DFT results

[HSE] diamond cubic Si (Fd-3m), Ga on Si's site next to Sn on Si's site, charge 0, spin 1/2, about C3v symmetry, nucleus: Si with 4 Si at 2.35 to 2.36 Å, 7.74 Å from the atom with the most spin, mean of 3 alike (remark: probably depends on the cell's size): net spin within the atom's Voronoi cell = 0.012 electrons, site-projected net spin of p character (PAW sphere) = 0.005 electrons, d-projected spin magnetization within the atom's PAW sphere = 0.001 electrons
[r²SCAN on HSE06 geometries] 4H-SiC (#186), B_{i} defect, 4H polytype, charge 0, spin 1/2, about Cs symmetry, nucleus: Si with 3 C at 1.86 to 1.87 Å and 1 B at 1.87 Å, 2.88 Å from the atom with the most spin (remark: this charge is never the stable one): net spin within the atom's Voronoi cell = 0.063 electrons